Ga3YN4 in Cm by r2SCAN -> ΔH_f -0.76 eV atom⁻¹
Pt5Pd3Si8 in Pm by PBEsol -> unit cell dimension a 5.560 Å, lattice parameter b 3.563 Å, unit-cell parameter c 11.93 Å, density 10.68 g/cm^3, ⟨d_NN⟩ 2.425 Å, lattice angle β of the conventional cell 90.01 deg
CuIn2 in Fm-3m by AM05 -> lowest ω_opt(Γ) (< 0 if imaginary) 127.1 cm^-1
WHfS3Te in P3m1 by r2SCAN+D3(BJ) -> density 7.444 g/cm^3, ⟨d_NN⟩ 2.527 Å, unit cell dimension a 3.487 Å, unit-cell parameter c 12.42 Å, ⟨d_NN⟩ (Hf site, 3-fold coordination) 2.470 Å